Simulation summary

| compound | space group | method | atomic volume [Å³/atom] |
|---|---|---|---|
| tetragonal Ti4MnBi2 | I4/mcm, #140 | r²SCAN | 20 |
| orthorhombic Y2VTe5 | Cmcm, #63 | r2SCAN+rVV10 | 30 |